We ran PBEsol on LuHOSe in P21/m and found that its cell volume per atom is 15.4 Å^3/atom. We ran MACE-MPA-0 (machine-learned potential) on Ba3GeO5 in P-43m and found that its cell volume per atom is 20.0 Å^3/atom.